Calculated properties

tetragonal Pd2Co3Pt2Ni (space group I-4m2, tetragonal), biaxial ε∥ = +1.5%, (100) plane by EAM (force field) -> strain energy 3.314 meV/atom, direction-averaged in-plane stress σip (positive for tension) 2.662 GPa
trigonal RbLiMoO4 (space group P31c, trigonal), biaxial ε∥ = +1%, (0001) plane by GGA-PBEsol -> strain energy 0.236 meV/atom, direction-averaged in-plane stress σip (positive for tension) 0.432 GPa
monoclinic TiSiGe (space group P2/c, monoclinic), biaxial ε∥ = -3%, (010) plane by PET-OMAD-S (machine-learned potential) -> strain energy 23.71 meV/atom, direction-averaged in-plane stress σip (positive for tension) -9.260 GPa
cubic Pu4As3P (space group Pm-3m, cubic), biaxial ε∥ = +1.5%, (001) plane by CHGNet 0.3.0 (machine-learned potential) -> strain energy 3.634 meV/atom, direction-averaged in-plane stress σip (positive for tension) 1.564 GPa